Computed values

When NbRu3Al2 (Cmmm) is calculated with PBEsol, the compression modulus is 236 GPa.
When tetragonal BaMg₂AgSi (I4mm) is calculated with PET-OMAD-S (machine-learned potential), the compression modulus is 43 GPa.
We ran PET-OMAD-S (machine-learned potential) on monoclinic In₂Ga₄Sb₅P (Cm) and found that its compression modulus is 49 GPa.
When rhombohedral Zr₂VMo₂ (R3̄m) is calculated with PET-MAD-S 1.6 (machine-learned potential), the compression modulus is 136 GPa.